{"compound": "NaYIn2Cl6", "space_group": "R3", "method": "r²SCAN+SOC", "formation energy [eV per atom]": -1.87}
{"compound": "TiRu2CN2", "space_group": "P-3m1", "method": "PBEsol", "formation energy [eV per atom]": -0.14}
{"compound": "KLi5F6", "space_group": "C2/m", "method": "HSE06", "formation energy [eV per atom]": -2.90}
{"compound": "Cd5ZnS4Se2", "space_group": "Pmm2", "method": "WC", "formation energy [eV per atom]": -0.63}
{"compound": "MgTi2C", "space_group": "R3m", "method": "rev-vdW-DF2", "formation energy [eV per atom]": -0.50}
{"compound": "BiNbO4", "space_group": "Pbcn", "method": "r2SCAN", "formation energy [eV per atom]": -2.28}
{"compound": "MnPdPt2O6", "space_group": "Cmmm", "method": "r2SCAN", "remark": "not the ground state", "formation energy [eV per atom]": -0.96}
{"compound": "BaPdSiGe2", "space_group": "I4mm", "method": "PET-OMat-S (machine-learned potential)", "formation energy [eV per atom]": -0.52}
{"compound": "NiAu2In", "space_group": "P4/mmm", "method": "LDA", "remark": "doubtful: it includes the strain energy of another functional's geometry", "formation energy [eV per atom]": -0.09}
{"compound": "NbSn2PtTe8", "space_group": "P2/m", "method": "r2SCAN", "remark": "doubtful: it includes the strain energy of another functional's geometry", "formation energy [eV per atom]": -0.25}
{"compound": "CrMo2Ir6Zn3", "space_group": "Cmmm", "method": "LAK", "remark": "doubtful: it includes the strain energy of another functional's geometry", "formation energy [eV per atom]": -0.26}
{"compound": "Sn6O", "space_group": "P-31m", "method": "PBEsol", "formation energy [eV per atom]": -0.17}
{"compound": "K2TlTaSe4", "space_group": "I-42m", "method": "TM", "formation energy [eV per atom]": -0.94}
{"compound": "Cs2CoCl4F2", "space_group": "I4/mmm", "method": "WC", "remark": "doubtful: it includes the strain energy of another functional's geometry", "formation energy [eV per atom]": -1.71}
{"compound": "Zn6SeTe5", "space_group": "R3", "method": "r2SCAN", "formation energy [eV per atom]": -0.60}
{"compound": "ordered TaMo0.5W0.5N2", "space_group": "Amm2", "method": "HSE06", "formation energy [eV per atom]": -0.72}
{"compound": "ScPdIn2", "space_group": "P4/mmm", "method": "r2SCAN", "formation energy [eV per atom]": -0.57}
{"compound": "MgTi2Zr", "space_group": "P4mm", "method": "LAK", "formation energy [eV per atom]": 0.04}
{"compound": "Hg2GeTe4", "space_group": "I-42m", "method": "MACE-MPA-0 (machine-learned potential)", "formation energy [eV per atom]": -0.12}
{"compound": "In2MnSnS4", "space_group": "I-42m", "method": "HSE06", "formation energy [eV per atom]": -0.53}
{"compound": "CsCaLaCl6", "space_group": "P312", "method": "r2SCAN", "formation energy [eV per atom]": -2.65}
{"compound": "Mg3Sc4Ru", "space_group": "P4/mmm", "method": "HSE06", "remark": "doubtful: it includes the strain energy of another functional's geometry", "formation energy [eV per atom]": -0.30}
{"compound": "ordered Ga0.625Al0.375As", "space_group": "R3m", "method": "PBEsol", "formation energy [eV per atom]": -0.36}
{"compound": "MgMo2Rh3", "space_group": "P4/mmm", "method": "SevenNet-l3i5 (machine-learned potential)", "formation energy [eV per atom]": -0.28}